Neutral Li_{Al} (site 1 of 2) in Al3AgLi2O6 (C2/m, No. 12) (36-atom cell) was studied in revPBE (remark: doubtful), where its net spin moment of the cell equals 2 μB. a (100)-oriented NiCoHfSi2 surface (I-4m2, No. 119) (5.5 Å film) was studied in AM05 (remark: doubtful: the cell's symmetry or starting geometry may have kept it from a lower structure), where its work function equals 4.35 eV. Au3Cu (Pm-3m) was studied in LAK, where its density of states within about 0.4 eV of the Fermi level equals 0.278 states/eV per atom. Within r2SCAN meta-GGA, a (10-10)-oriented 2H-aluminum phosphide surface (16.7 Å film) is found to have an electron affinity of 3.75 eV. Bi substituting for Ge (site 1 of 4) in SnSi3Ge4 (P1) (1 in 16) was studied in r2SCAN meta-GGA, where its substitution energy equals 1.46 eV. a (11-20)-oriented ordered Zr0.5Ti0.5N surface (P-6m2, No. 187) (7.6 Å film) was studied in DFT (PBEsol), where its density of states within about 0.2 eV of the Fermi level equals 0.558 states/eV per atom. A neutral O vacancy (site 1 of 6) in CdZn2O3 (P3m1) (36-atom cell, from the pure elements) was studied in MACE-MPA-0+D3(BJ) (machine-learned potential), where its formation energy equals 2.48 eV. Within HSE06@PBE, a 2D form of ordered InSe0.5S0.5 (P6_3mc, No. 186) (1 layer) (remark: doubtful) is found to have an ionization potential of 6.79 eV. Within DFT (PBEsol), a (10-10)-oriented 2H-silicon carbide surface (P6_3mc, No. 186) (13.4 Å film, hydrogen-capped) is found to have a calculated band gap of 2.48 eV. Experiment gives bulk SiC (2H, P63mc) a band gap of 3.2 eV. A 2D form of GeBiSbSe4 (R3m, No. 160) (1 layer) was studied in optB88-vdW (remark: doubtful: the gap is so narrow that the bands may be crossed or inverted), where its calculated smallest direct gap equals 0.439 eV. Within GLLB-SC, LiSiNO (Pca2_1, No. 29) is found to have a calculated band gap of 8.67 eV. Within PET-OMAD-S (machine-learned potential), Be9MgGa2 (P-62m) is found to have a volume of 11.0 Å³ per atom.